We ran r²SCAN on La2 Sb3 Yb2 in I-4 and found that its ΔEf is -1.3 eV/atom. We ran r2SCAN+rVV10 on Na2CdCl4 in Pbam and found that its ΔEf is -1.8 eV/atom.